DFT results

Compound	Symmetry	Functional	ΔHf [eV/atom]
PtZn2In	I-4m2	mBEEF	-0.29